Calculated properties

* ScNiAs (F-43m), -0.5% biaxial strain in the (001) plane: GGA-PBEsol volume 16 Å³/atom
* indium cadmium vanadium bromide (InCdVBr₆) (P312, no. 149), lattice fixed to that of InMnVBr₆: GGA-PBEsol net moment 0.2 μB/atom
* KFr₂IBr₂ (C2/m, no. 12): GGA-PBEsol mean electron mass 0.32 m_e
* CoCuSn₄ intermetallic (P4/mmm, no. 123): rMS-RPBEl density of states within about 0.2 eV of the Fermi level 0.447 states/eV per atom
* ordered Sn₀.₅Ge₀.₅ (P3m1, no. 156): GGA-PBEsol (remark: without LO-TO splitting) top optical phonon 248 cm-1
* CdMg3O4 (P-4m2): GGA-PBEsol lowest optical phonon at the zone centre (negative if imaginary) 86.43 cm⁻¹
* Ca₄Sr₂TeSe₅ (C2, no. 5), applied [100]–[010] shear of +2.25%: HSE computed smallest direct gap 3.375 eV, energy relative to the unstrained cell 1.352 meV/atom, shear stress 0.669 GPa
* Zn₃SeTe₂ (P-4m2, no. 115): GGA-PBEsol computed band gap 1.0 eV
* ordered Cs₂MgSn₀.₅Si₀.₅ (Amm2, no. 38): PET-OMat-S (machine-learned potential) lowest optical phonon at the zone centre (negative if imaginary) 31.37 cm⁻¹
* YZn2Al (R-3m), on the lattice of YPd2Al: GGA-PBEsol resistivity times mean free path, ρλ (in the basal plane) 16.22 10⁻¹⁶ Ω m², resistivity times mean free path, ρλ (along c) 10.55 10⁻¹⁶ Ω m²
* lutetium tungsten oxide (LuWO₄) (P2/c, no. 13), external pressure of 5 GPa: HSEsol volume 11 Å³/atom
* Al₃P₂As (P-4m2, no. 115), external pressure of 1 GPa: r²SCAN change in volume -1.129 %
* Sb₂AsBi₉ (P1, no. 1): rVV10 lowest optical phonon at the zone centre (negative if imaginary) 27.55 cm⁻¹
* ordered Zr₀.₂₅Ti₁.₇₅N (Imm2, no. 44): PET-OMat-S (machine-learned potential) volume 13 Å³/atom
* lead mercury selenide (Pb₃HgSe₄) (P4/mmm, no. 123): GGA-PBEsol lowest optical phonon at the zone centre (negative if imaginary) -25.82 cm⁻¹
* ReB3 (R-3m): HISS+SOC computed band gap 0.0 eV